Calculated properties

Within B3LYP-D4/C-PCM with no outer waters, aqueous [BaF(H2O)7]⁺ (distorted dodecahedral, singlet) is found to have a bond distance between Ba and F of 2.576 Å, a length of the shortest Ba–OH₂ bond of 2.810 Å and a longest Ba–water bond distance of 3.066 Å.